Calculated properties

DFT (r2SCAN) run on niobium subnitride (Nb2N) (P-31m), interstitial vanadium diffusion finished: QB(V, TS) from Bader charge analysis = 0.07 e, local magnetic moment on V in the transition state = 0 Bohr magnetons, relaxation volume at the saddle point = 15.3 Å3, d_min(V-N) at the TS = 2.16 angstrom, d_min(V-Nb) at the TS = 2.19 angstrom
DFT (r2SCAN) run on hafnium diboride (HfB2) (P6/mmm), vanadium dopant on a Hf site finished: Bader charge on V = 1.25 e, V site moment, m(V) = 0.79 Bohr magnetons, relaxation volume = -4.9 Å3, closest V-B contact = 2.48 angstrom, closest V-Hf contact = 3.12 angstrom
r2SCAN on r2SCAN+rVV10 geometries run on α-cristobalite SiO2(101) with 4.9 single silanols per nm², V atom (in ClH2NOV; bonded to O, N and Cl, and to O of the surface) of the adsorbed product of the step O-VOCl2* + NH3 → O-VOCl(NH2)* + HCl (earlier: VOCl3 binds at O-H and loses Cl as HCl), coverage 0.61 per nm² (remark: the product may have lower forms) finished: atoms-in-molecules (AIM) charge on V in the ground state = 2.10 e